First-principles data

| compound | symmetry | system | functional | remark | result |
|---|---|---|---|---|---|
| orthorhombic zirconium disilicide | Cmcm | Sb(Zr) defect | optB86b-vdW on r²SCAN geometries | not checked against measurements | solution energy (against bulk Sb and bulk Zr) 5.06 eV |
| hydroxylated α-Al2O3(1-102), with 4.1 terminal OH and 4.1 bridging OH per nm² | - | C atom (in C5H7O2; bonded to O and 2 C; one of 2 alike) of reacted acetylacetone (enol) (split into C5H7O2 (on Al) and H (on O)), coverage 0.82 per nm² | HSE06 ΔSCF on r²SCAN+rVV10 geometries | other products may be lower | core-level C 1s binding energy (from the vacuum level of the adsorbate-free surface, calibrated to one measured line) 292.57 eV |
| amorphous SiO2 with a surface OH density of 4.1 nm⁻² | - | reaction O-H* + O-P(NMe2)2* → (O)2P(NMe2)* + HNMe2 (later ligand exchange; following O-H* + P(NMe2)3 → O-P(NMe2)2* + HNMe2; the grafted P is bonded to one O of the surface), 1.45 nm² supercell | transition-state theory on RPBE//r²SCAN+rVV10 | r2SCAN+rVV10 missed its lab check on barriers; a lower path may exist; one patch of a glass that a learned potential made | log10 of the rate constant of crossing the barrier in s⁻¹ (100 °C) 0.4; log10 of the rate constant of crossing the barrier in s⁻¹ (200 °C) 3.3; log10 of the rate constant of crossing the barrier in s⁻¹ (300 °C) 5.1; log10 of the rate constant of crossing the barrier in s⁻¹ (400 °C) 6.4 |
| a-In–Ga–Zn–O with cation ratio In:Ga:Zn = 2:3:1 | - | Ga atom (bonded to 4 O; 2.54 Å from the defect) at interstitial H (charge +1; as a hydroxyl; nearest metals Ga at 2.5 Å, In at 2.6 Å, Ga at 2.7 Å, In at 2.9 Å and Ga at 2.9 Å) | HSE06 on r²SCAN geometries | such values missed their lab check; a learned potential made the glass | quadrupole coupling C_Q of ⁷¹Ga 17.3 MHz |
| Cu(111) (clean surface) | - | O atom (bonded to C and Al, and to Cu of the surface) of intact adsorbed AlMe2(OiPr), areal coverage of 0.67 per square nanometer | RPBE ΔSCF on r²SCAN+rVV10 geometries | not checked against measurements | core-level O 1s binding-energy shift (relative to O bonded to C and Al in gaseous AlMe2(OiPr), after adding the adsorbate-free surface's work function) -1.23 eV |
| baddeleyite-type hafnium(IV) oxide | - | W(Hf)-V(O), charge -2, spin 1, on the O site with 3 Hf at a mean 2.08 Å, about C1 symmetry, nucleus: O with 3 Hf at 2.05 to 2.12 Å, 3.31 Å from the atom with the most spin | hybrid DFT (HSE06) | the ground state is unsure | isotropic ¹⁷O hyperfine coupling a -4.16 MHz; axial ¹⁷O hyperfine coupling b (A∥ = a + 2b) -1.46 MHz; quadrupole coupling eQVzz/h of ¹⁷O -0.56 MHz; field-gradient asymmetry η 0.68; net spin on the atom (in its Voronoi cell) 0.030 electrons; net s spin on the atom (in its PAW sphere) 0.001 electrons |
| rhombohedral Bi3SbTe6 | R-3m | Si(i) defect, atomically ordered alloy, each species in equilibrium with its pure elemental phase | r²SCAN+rVV10 with HSE06 band edges | a lower state may be missing; not checked against measurements | formation energy with Fermi level in mid gap 1.62 eV; most stable charge with Fermi level in mid gap 2 e |
| h-boron nitride | P63/mmc | O(N)-V(B), at the measured lattice, charge -1, spin 1/2, about C2v symmetry, nucleus: O with 2 B at 1.36 to 1.37 Å, part of the defect, 2.71 Å from the atom with the most spin | PBEsol on HSE06 geometries | - | isotropic ¹⁷O hyperfine coupling a 4.16 MHz; axial ¹⁷O hyperfine coupling b (A∥ = a + 2b) 0.30 MHz; quadrupole coupling eQVzz/h of ¹⁷O 5.83 MHz; net spin on the atom (in its Voronoi cell) 0.002 electrons |
| anatase titanium(IV) oxide | - | V(Ti) defect, total magnetic moment 2 μB for q = 0 and 1 μB for q = -1, metastable configuration at q = 0 | DFT (r2SCAN) | one charge is never the lowest (negative U); from an extrapolated curve; such values missed their lab check | relaxation energy (charge 0, from the geometry of charge -1) 0.93 eV |
| InSb (F-43m) with Tl on 3.12% of the In sites (4.5×10²⁰ cm⁻³) | - | periodic array of neutral dopants, at the undoped r2SCAN+rVV10 lattice | DFT (r2SCAN) | not checked against measurements | mean linear lattice strain if the cell were freed 0.060 %; linear lattice strain per dopant density 1.34 Å³; calculated change in the band gap from the dopants' lattice strain alone -0.011 eV |
| the product complex of the gas-phase reaction Ru(dmpd)2 + SiH(NH2)3 → RuH(dmpd) + Si(NH2)3(CH(C(CH2)(CH3))2) | - | singlet; second reactant: a molecular model of a hydride on nitride; surface modeled: silicon nitride; dmpd: 2,4-dimethylpentadienyl | ωB97X-D3(BJ) | - | Ru-C distance (bond that the reaction breaks) 2.14 Å; Ru-C Mayer bond order (bond that the reaction breaks) 1.34; Si-H distance (bond that the reaction breaks) 2.71 Å; Si-H Mayer bond order (bond that the reaction breaks) 0.05; Ru-H distance (bond that the reaction forms) 1.60 Å; Ru-H Mayer bond order (bond that the reaction forms) 0.79 |
| V_O + 2 H near the a-HfO2/a-SiO2 interface | - | 2.0 Å into the a-HfO2 from interface 1 | hybrid DFT (HSE06) | one site in one model; the passivant doesn't stay bonded at the defect; the defect moves or rebonds away from this site | net spin moment (charge state +3) 1 μB; largest Hirshfeld spin of one atom, on Hf (charge state +3) 0.35 μB |
| zinc-blende SiGe | F-43m | Nb on Si's site, an ordered alloy, charge 0, spin 1/2, about D2d symmetry, nucleus: Si with 4 Ge at 2.40 Å, 3.95 Å from the atom with the most spin, mean of 4 alike | PBEsol on HSE06 geometries | - | net spin on the atom (in its Voronoi cell) -0.002 electrons |
| Mg impurity in a Σ5(001) twist boundary of FCC Rh | - | substitutional at Rh site, 2.77 solute atoms/nm² | PBEsol + Landauer transport | the same calculation in r2SCAN missed its lab check on pure metals' clean boundaries; may not be converged | specific resistance added to the clean boundary's 0.128 fΩ m²; specific resistance 0.549 fΩ m²; mean electron reflection probability 56.5 %; Landauer conductance per area 1.028 ×10¹⁵ S/m² |
| reaction Mo(C6H6)2* → Mo(cyclo[CCHCHCHCHCH])(C6H6)* + H* on Mo(321) precovered with 10.8 H per nm² | - | surface cell area 1.67 nm² | harmonic transition-state theory on r²SCAN+rVV10//rev-vdW-DF2 | the same calculation in rev-vdW-DF2 missed its lab check on clean surfaces' barriers; an adsorbate's ring lies on the surface, and has nearly left its metal; may be too fast, as any rise to the separated fragments isn't counted | log10 of the forward rate constant in s⁻¹ (200 °C) 7.8; log10 of the forward rate constant in s⁻¹ (300 °C) 8.6; log10 of the forward rate constant in s⁻¹ (400 °C) 9.3 |
| Zn/W co-doped rocksalt GaN with 25% Zn and 8.33% W on the cation sites | - | cell and ions relaxed to zero stress, single Ga32Zn12W4N48 SQS cell | DFT-PBEsol | the same calculation in HSE06 missed its lab check | calculated band gap (counting any defect levels) 1.07 eV |
| gas-phase dissociation SiCl3(iPr-amd)⁺ → SiCl2(iPr-amd) + Cl⁺ | - | iPr-amd: N,N'-diisopropylacetamidinato | ωB97M-V//ωB97X-D3(BJ) | not checked against measurements | dissociation energy at 0 K 9.34 eV |
| rhombohedral LaAlO3 | R-3c | Ca on La's site next to N on O's site, charge +2, atom: Al with 5 O at 1.73 to 2.10 Å and 1 N at 1.84 Å, 1.8 Å from the defect | PBEsol ΔSCF on r²SCAN geometries | such values missed their lab check, which had only other elements | core-level Al 2p binding-energy shift (relative to the perfect crystal) 0.18 eV |
| (Y, F) co-substituted perovskite BaZrO3 (1 Y on Zr sites and 1 F on O sites per 8 formula units) | - | single-domain Cm phase, lowest-energy configuration sampled, clamped at its stress-free lattice, 0 K, pseudocubic axes ordered a ≤ b ≤ c | r²SCAN+rVV10 with PBEsol's Born charges and ε∞ | not checked against measurements; the cell is polar, so this may be a frozen ferroelectric's response | permittivity between fields of ±1 MV/cm (along a) 46.8; polarization induced by 1 MV/cm (along a, in the stiffer sense) 4.03 μC/cm²; energy density stored at 1 MV/cm (along a, in the stiffer sense) 1.99 J/cm³; polarization induced by 1 MV/cm (along a, in the softer sense) 4.08 μC/cm²; energy density stored at 1 MV/cm (along a, in the softer sense) 2.03 J/cm³ |
| hexagonal vanadium disilicide | P6222 | randomly placed Si vacancies, 3.2 per 100 lattice sites, i.e. 5% of the Si sublattice, ferromagnetic initialization | r²SCAN on PBEsol geometries | some moments ended antiparallel, which may not be the lowest order; this functional tends to overestimate metals' moments | mean size of an atom's magnetic moment 0.02 μB; largest size of an atom's magnetic moment 0.80 μB |
| O interstitial in 10:1:1 (In:Ga:Zn) amorphous In-Ga-Zn oxide | - | - | HISS | a learned potential made the glass; not checked against measurements, and a related check on crystals missed | standard deviation over sites of the transition level (0/-2) 0.19 eV; standard deviation over sites of the transition level above valence band (0/-2) 0.18 eV |
| cubic yttrium sesquioxide | Ia-3 | Ca(Y)-Ca(Y), charge -1, spin 1/2, on the Y site with 6 O at a mean 2.28 Å and the Y site with 6 O at a mean 2.28 Å, about C1 symmetry, nucleus: Y with 6 O at 2.23 to 2.32 Å, 2.32 Å from the atom with the most spin | r²SCAN on HSE06 geometries | this charge is never the stable one | net spin on the atom (in its Voronoi cell) -0.010 electrons |
| Cl-adsorbed GaAs(110) (θ = 17.7 Cl/nm², initially adsorbate-free surface) | - | reaction 1/2 Cl2(g) → Cl(surface), 1.35 nm² surface cell | rev-vdW-DF2//r²SCAN+rVV10 | r2SCAN+rVV10 missed its lab check on metals; a rebuilt layer, which a real surface needn't reach | mean reaction energy (from 13.3 per nm² up to this coverage) -0.97 eV |
| amorphous SrTiO3 with one added Mg atom | - | E_F at midgap | HSE06 on r²SCAN geometries | not checked against measurements; a learned potential made the glass | most stable charge state 2 e |